DFT results

crystal	symmetry	system	theory	remark	result	lab value
Y2Ga	I4/mmm	-	DFT-HSE06	without LO-TO splitting	highest phonon wavenumber at q = 0 (without LO–TO splitting) 155 1/cm	-
HfGe5N8	I-4	-	DFT-PBEsol	-	ω_max(Γ) of the simulation cell 857.2 1/cm	-
Ga4NP2As	I-42m	-	WC	doubtful: it includes the strain energy of another functional's geometry	heat of formation -0.3 eV/atom	-
WMo	Fd-3m	-	GAM	-	calculated E_gap 0.0 eV	-
Cd3HgZn2Te6	Cm	+3% (100) biaxial strain	DFT-HSE06	-	mean atomic volume 34 Å³/atom	-
LuZrSbO6	P312	-	DFT-PBEsol	-	electron band mass 0.45 mₑ	-
AuCu	R-3m	-	DFT-PBEsol	-	electrical resistivity at 300 K 3 uOhm cm	AuCu (Fm-3m): resistivity = 14 μΩ cm (atomically disordered)
YZrLi2	Fm-3m	-	WC	-	mean atomic volume 21 Å³/atom	-
LaZrCu2Sb2	P-3m1	in the LaZrPd2Sb2 lattice	DFT-PBEsol	-	average DOS within approximately ±0.2 eV of the Fermi level 0.502 states/eV per atom; ħω_p (directional average) 3.365 eV; ab-plane unscreened plasma frequency 3.012 eV; intraband plasma frequency ω_p (E ∥ c) 3.979 eV; ρ_0λ averaged over transport directions 20.89 10⁻¹⁶ Ω m²; basal-plane ρλ 28.76 10⁻¹⁶ Ω m²	-
SnGeTi2O6	Pm	-	rVV10	-	heat of formation -2.5 eV/atom	-
TaNb2CN2	Cm	-	DFT-r2SCAN	-	electrical resistivity at 300 K 26 uOhm cm	-
Ta2TiMo9	Immm	-	EAM (force field)	-	bulk modulus K 239 GPa	-
Ca2AlGeP	P21/m	-	DFT-r2SCAN	without LO-TO splitting	highest phonon wavenumber at q = 0 (without LO–TO splitting) 378 1/cm	-
gallium arsenide	C2/m	-	DFT-r2SCAN	-	ω_max(Γ) of the simulation cell 278.4 1/cm	-
ScAuS2	P3m1	-	DFT-r2SCAN	-	ΔE (vs. R-3m phase) 160.3 meV per atom	-
Pb4MgSe5	R-3m	-	PET-OMAD-S (machine-learned potential)	-	elastic stiffness constant C44 38.31 GPa; Hill-averaged Poisson ratio 0.302; polycrystalline P-wave velocity 3.240 km s⁻¹; transverse sound velocity v_t of the polycrystalline aggregate 1.727 km s⁻¹; elastic Debye temperature θ_D 192.0 K	-
Zr3S4Te2	P3m1	-3% (0001) biaxial strain	rVV10	without LO-TO splitting	highest phonon wavenumber at q = 0 (without LO–TO splitting) 333 1/cm	-
CdHgZn2S4	I-4	-	PET-OMAD-S (machine-learned potential)	-	heat of formation -0.6 eV/atom	-
Cu3Au-type TiPt3	-	-	DFT-r2SCAN	-	electron-phonon coupling strength λ 0.107; electronic mean free path ℓ at 300 K 46.74 nm	-
BaGeAs2O8	C2/m	+0.5% biaxial strain in the (001) plane	DFT-HSE06	-	calculated minimum vertical band gap 5.205 eV; E(ε) − E(0) 0.420 meV per atom; mean in-plane stress (negative in compression) 0.949 GPa	-
Zr3MoIn2C2	P3m1	-	DFT-HSE06	-	calculated E_gap 0.0 eV	-
rubidium hexachloroplumbate	P-3m1	in the Cs2PbCl6 lattice	DFT-PBEsol	without LO-TO splitting	highest phonon wavenumber at q = 0 (without LO–TO splitting) 260 1/cm	-
Au2Ge2BiSb	Pm	-1% [001] uniaxial strain	DFT-PBEsol	-	mean atomic volume 22 Å³/atom	-
FeB2O4	C2/c	-	DFT-PBEsol	not the ground state; without LO-TO splitting	highest phonon wavenumber at q = 0 (without LO–TO splitting) 1104 1/cm	-